Calculations on an O atom (bonded to 2 In and 1 Ga; to 3 In and 1 Ga without the defect; 2.49 Å from the defect) at an O vacancy (charge 0; the missing O was bonded to 3 In and 1 Ga; nearest metals In at 1.7 Å, In at 2.2 Å, Ga at 2.2 Å, In at 2.3 Å and Ga at 3.5 Å) in amorphous form of InGaZnO$_{4}$ with DFT-r2SCAN (remark: such values missed their lab check; a learned potential made the glass; it may ionize in a larger cell) yield a C_Q(¹⁷O) of 6.47 MHz and an EFG tensor asymmetry of 0.25.

Calculations on an O atom (bonded to 3 In and 1 Zn; 3.00 Å from the defect) at an O vacancy (charge +2; the missing O was bonded to 3 In and 1 Ga; nearest metals Ga at 2.1 Å, In at 2.5 Å, In at 2.5 Å, In at 2.6 Å and Zn at 2.8 Å) in amorphous In-Ga-Zn oxide (In:Ga:Zn = 4:1:1) with HSE06 on r2SCAN geometries (remark: such values missed their lab check; a learned potential made the glass) yield a C_Q(¹⁷O) of 3.11 MHz.